Simulation summary

α-cristobalite SiO2(101) with 4.9 single silanols per nm², reaction O-Fe(C5H5)* + HCOOH → O-Fe(O2CH)* + CpH (co-reactant's ligand exchange; following O-H* + FeCp2 → O-Fe(C5H5)* + CpH; the grafted Fe is bonded to one O and one OH of the surface), 1.63 nm² cell
functional: r2SCAN+rVV10
transition-state interatomic distance of the H–C bond made in the reaction: 1.36 angstrom
transition-state interatomic distance of the Fe–O bond made in the reaction: 2.05 angstrom
transition-state interatomic distance of the O–H bond broken in the reaction: 1.29 angstrom
length of the shortest of 5 scissile Fe–C bonds in the TS geometry: 2.12 angstrom
length of the longest of 5 scissile Fe–C bonds in the TS geometry: 2.76 angstrom
lower bound on ν_imag at the transition state: 1067 cm-1

otherwise bare GaN(11-20), reaction N2H4(g) + C2H5* → N2H3* + C2H6(g) (exchange with a surface group; the molecule's H atom bonds to the surface group's C atom, and the rest of the molecule stays on the surface) at a surface Ga atom, a neighbouring N bears H, 1.14 nm² cell
functional: r2SCAN+rVV10
transition-state interatomic distance of the H–C bond made in the reaction: 1.29 angstrom
transition-state interatomic distance of the N–H bond broken in the reaction: 1.52 angstrom
transition-state interatomic distance of the Ga–C bond broken in the reaction: 2.11 angstrom
lower bound on ν_imag at the transition state: 855 cm-1

monoclinic HfO₂(-111) with hydroxyl coverages of 2.3 OH/nm² (terminal) and 2.3 OH/nm² (bridging), reaction O-AlMe(OiPr)* + H2O → O-Al(OH)(OiPr)* + CH4 (co-reactant's ligand exchange; following O-H* + AlMe2(OiPr) → O-AlMe(OiPr)* + CH4; the grafted Al is bonded to one O and one OH of the surface), 1.31 nm² cell
functional: r2SCAN+rVV10
transition-state interatomic distance of the H–C bond made in the reaction: 1.40 angstrom
transition-state interatomic distance of the Al–O bond made in the reaction: 1.90 angstrom
transition-state interatomic distance of the O–H bond broken in the reaction: 1.22 angstrom
transition-state interatomic distance of the Al–C bond broken in the reaction: 2.21 angstrom
lower bound on ν_imag at the transition state: 1133 cm-1

otherwise bare InP(110), reaction AsH2C(CH3)3(g) + CH3* → AsHC(CH3)3* + CH4(g) (exchange with a surface group; the molecule's H atom bonds to the surface group's C atom, and the rest of the molecule stays on the surface) at a surface In atom, a neighbouring P bears H, 1.47 nm² cell
functional: r2SCAN+rVV10
transition-state interatomic distance of the H–C bond made in the reaction: 1.48 angstrom
transition-state interatomic distance of the As–H bond broken in the reaction: 1.80 angstrom
transition-state interatomic distance of the In–C bond broken in the reaction: 2.36 angstrom
lower bound on ν_imag at the transition state: 1128 cm-1

otherwise H-covered diamond(001)-2×1, reaction H(g) + CH3* → CH4(g) (abstraction by a radical) at a surface C atom, a neighbouring C bears H, 1.01 nm² cell
functional: r2SCAN+rVV10
transition-state interatomic distance of the H–C bond made in the reaction: 1.45 angstrom
d(C–C) at the TS (bond cleaved): 1.88 angstrom
lower bound on ν_imag at the transition state: 1290 cm-1